First-principles data

crystal; system; method; remark; reactive chemisorption energy, gas-phase reference (negative = exothermic) [eV]
GaMe3 adsorbed on bare Si0.5Ge0.5(100), with buckled dimers (p(2×2)); coverage 0.82 per nm², reacted: split into GaC2H6 (on Ge) and CH3 (on Si), 1 Ga-C bond opened; rev-vdW-DF2//r2SCAN+rVV10; "the same calculation in r2SCAN+rVV10 missed its lab check; one random arrangement of the alloy"; -2.24
AlMe3 adsorbed on amorphous InGaZnO4 with 6.9 OH per nm²; coverage 0.86 per nm², reacted: split into AlC2H6 (on O) and CH3 (on Ga), 1 Al-C bond opened; HSE06-D3//r2SCAN+rVV10; "not checked against measurements; one small patch, and a learned potential made the glass; counts from the monomer, though the vapour can be largely dimers; the surface is metastable, as it has a lower form; other products may be lower"; -2.88
H2O2/hydroxylated m-ZrO2(-111), bridging OH density 4.5 nm⁻²; coverage 0.75 per nm², reacted: split into O2H (on Zr) and H (on O), 1 O-H bond opened; r2SCAN+rVV10; "not checked against measurements; other products may be lower"; -1.63
InMe3 adsorbed on bare TiN(111), ending in Ti; coverage 1.08 per nm², reacted: split into InCH3 (on Ti) and 2 × CH3 (on Ti), 2 In-C bonds opened; r2SCAN+rVV10; "this method missed its lab check; may include a change of the slab's magnetic state; the slab's magnetism is unchecked; the slab's magnetism is probably much exaggerated"; -5.91
H2S adsorbed on the clean Si-Co-Si-terminated CoSi2(111) surface; coverage 0.91 per nm², reacted: split into SH (on Co and Si) and H (on Co), 1 S-H bond opened; vdW-DF2; "not checked against measurements; other products may be lower"; -0.95
HF precursor or reactant on an unpassivated β-Si3N4(10-10) surface; coverage 0.76 per nm², reacted: split into F (on Si) and H (on N), 1 F-H bond opened; HSE06-D3//r2SCAN+rVV10; "not checked against measurements; other products may be lower"; -4.65
hexafluorobutadiene adsorbed on α-cristobalite SiO2(101) with 2.4 OSiMe3 and 2.4 OH per nm²; coverage 0.61 per nm², reacted: C5H3F6 (with CH3 from the surface, on Si); rev-vdW-DF2//r2SCAN+rVV10; "not checked against measurements; one of several forms of this termination; other products may be lower"; -1.23
SiCl4 adsorbed on GaN(0001), with three F for every four top Ga atoms; coverage 0.95 per nm², reacted: split into SiCl3 (on F) and Cl (on Ga), 1 Si-Cl bond opened; rev-vdW-DF2//r2SCAN+rVV10; "not checked against measurements; the slab has an unscreened polarization field; other products may be lower"; -1.46
thiophene adsorbed on bare Ru(0001); coverage 0.99 per nm², reacted: its S on 2 Ru, 1 of its C on 3 Ru, 3 of its C on 1 Ru, 1 of its H on 1 Ru, rearranged, and in the adsorbate 1 S-C bond opened; r2SCAN+rVV10; "this method missed its lab check; other products may be lower"; -4.19
dimethylaluminum chloride on clean AlN(10-10); coverage 1.08 per nm², reacted: split into AlCH3Cl (on Al and N) and CH3 (on Al), 1 Al-C bond opened; ωB97M-V//r2SCAN+rVV10; "not checked against measurements; counts from the monomer, though the vapour can be largely dimers; other products may be lower"; -3.88
ClF3 adsorbed on the Ir(111)(2×2)-O surface with O in fcc hollows at 1/4 ML; coverage 0.98 per nm², reacted: split into Cl (on Ir) and 3 × F (on Ir), 3 Cl-F bonds opened; vdW-DF2; "not checked against measurements; other products may be lower"; -6.49
ZnEt2 adsorbed on bare rutile SnO2(110); coverage 0.78 per nm², reacted: split into ZnC2H5 (on O) and C2H5 (on O), 1 Zn-C bond opened; RPBE-D3//r2SCAN+rVV10; "not checked against measurements; electrons probably enter the slab's conduction band, so it's sensitive to the cell and method; depends on the slab's thickness; other products may be lower"; -2.81
SiH3Cl adsorbed on the hydroxylated monoclinic HfO2 (-111) surface (2.3 terminal OH/nm² and 2.3 bridging OH/nm²); coverage 0.76 per nm², reacted: split into SiH3 (on Hf and O) and Cl (on Hf), 1 Si-Cl bond opened; HSE06-D3//r2SCAN+rVV10; "not checked against measurements; other products may be lower"; -1.99
Br2 on the bare tungsten (110) surface; coverage 0.88 per nm², reacted: split into 2 × Br (on W), 1 Br-Br bond opened; vdW-DF2; the same calculation in r2SCAN+rVV10 missed its lab check; -4.49
SiMe2Cl2 adsorbed on bare Si(100), with buckled dimers (p(2×2)); coverage 0.85 per nm², reacted: split into SiC2H6Cl (on Si) and Cl (on Si), 1 Si-Cl bond opened; ωB97M-V//r2SCAN+rVV10; "the same calculation in r2SCAN+rVV10 missed its lab check; other products may be lower"; -2.58
SiCl4 adsorbed on bare Ge(100), with buckled dimers (p(2×2)); coverage 0.78 per nm², reacted: split into SiCl3 (on Ge) and Cl (on Ge), 1 Si-Cl bond opened; ωB97M-V//r2SCAN+rVV10; "the same calculation in r2SCAN+rVV10 missed its lab check; other products may be lower"; -1.92
SiH4 on clean TiC(100); coverage 0.82 per nm², reacted: split into SiH3 (on C and Ti) and H (on C), 1 Si-H bond opened; RPBE; "the same calculation in r2SCAN+rVV10 missed its lab check; other products may be lower"; -1.15
trisilylamine adsorbed on fluorinated β-Ga2O3(010), with 2.9 terminal F and 8.7 bridging F per nm²; coverage 0.73 per nm², reacted: split into Si3NH8F (with F from the surface, on Ga) and H (on Ga), 1 Si-H bond opened; RPBE-D3//r2SCAN+rVV10; "not checked against measurements; the surface is metastable, as it has a lower form; other products may be lower"; -1.41
clean C54-TiSi2(001) with adsorbed AsH3; coverage 0.64 per nm², reacted: split into AsH2 (on Si and Ti) and H (on Si and Ti), 1 As-H bond opened; optB88-vdW; "not checked against measurements; the thin slab distorts; the surface is metastable, as it has a lower form; other products may be lower"; -1.29
InMe3 adsorbed on bare InP(110); coverage 0.68 per nm², reacted: split into InC2H6 (on In and P) and CH3 (on P), 1 In-C bond opened; r2SCAN+rVV10; "this method missed its lab check; other products may be lower"; -1.92
BCl3/bixbyite-Y2O3(111) (clean surface); coverage 0.52 per nm², reacted: split into BCl2 (on O) and Cl (on Y), 1 B-Cl bond opened; RPBE-D3//r2SCAN+rVV10; "not checked against measurements; other products may be lower"; -3.69
SiH2 adsorbed on fluorinated α-Al2O3(0001), with 15.3 bridging F per nm²; coverage 0.73 per nm², reacted: SiH2F (with F from the surface, on Al); RPBE-D3//r2SCAN+rVV10; "not checked against measurements; other products may be lower"; -0.60
O2/a-Si2N2O (surface groups per nm²: 1.7 NH2, 3.4 OH, 3.4 NH); coverage 0.85 per nm², reacted: split into O (on N) and O (on Si), 1 O-O bond opened; HSE06-D3//r2SCAN+rVV10; "not checked against measurements; one small patch, and a learned potential made the glass; the surface is metastable, as it has a lower form; other products may be lower"; 0.05
SiMe2(NMe2)2 adsorbed on bare α-MoO3(010); coverage 0.77 per nm², reacted: split into SiC5H15N2 (on Mo and O) and CH3O (with O from the surface, unbound), 1 Si-C bond opened; rev-vdW-DF2//r2SCAN+rVV10; "not checked against measurements; other products may be lower"; -0.89